Calculated properties

Crystal, Symmetry, Theory, Remark, Mixing energy relative to PdIn3 and PdCd3 in the Cmcm structure [meV atom⁻¹]
Pd2Cd5In, No. 156, AM05, doubtful: it includes the strain energy of another functional's geometry, -18.51